Relaxed structures from a DFT study of the gas-phase protolysis Ga(C2H5)2(CH3O) + CH3OH → Ga(C2H5)(CH3O)2 + C2H6

They can include metastable forms and fragments. Learned potentials proposed many of the starting structures.

A free molecule (4 C, 1 Ga, 11 H and 2 O atoms, singlet), relaxed in ωB97X-D3(BJ):
18
pbc="F F F"
Ga 0.164 -0.022 0.034
C -1.763 0.222 -0.144
H -2.165 -0.639 -0.704
H -1.935 1.1 -0.79
C -2.476 0.383 1.204
H -2.092 1.251 1.763
H -3.562 0.523 1.075
H -2.327 -0.498 1.848
C 2.364 -0.213 1.76
H 2.573 -1.103 2.38
H 2.877 -0.339 0.791
H 2.801 0.664 2.27
O 0.966 -0.039 1.622
C 0.896 -0.257 -2.659
H 1.355 0.584 -3.209
H 1.208 -1.194 -3.154
H -0.203 -0.17 -2.773
O 1.319 -0.254 -1.313

The reactants' complex (6 C, 1 Ga, 17 H and 2 O atoms, singlet), relaxed in ωB97X-D3(BJ):
26
pbc="F F F"
Ga -0.237 -0.399 -0.009
C -1.845 0.61 -0.546
H -2.34 1.011 0.356
H -2.566 -0.103 -0.984
C -1.551 1.741 -1.54
H -2.467 2.267 -1.861
H -1.056 1.363 -2.449
H -0.876 2.494 -1.103
C 0.059 -1.371 1.682
H 1.131 -1.607 1.792
H -0.445 -2.35 1.592
C -0.467 -0.626 2.916
H -0.318 -1.195 3.85
H 0.031 0.35 3.051
H -1.546 -0.417 2.831
C 0.19 -1.505 -2.622
H -0.091 -2.57 -2.505
H -0.724 -0.953 -2.92
H 0.901 -1.445 -3.467
O 0.78 -0.99 -1.457
C 2.415 1.015 0.893
H 2.005 1.342 1.858
H 2.822 -0.003 1.002
H 3.217 1.705 0.589
O 1.35 1.049 -0.061
H 1.625 0.59 -0.886
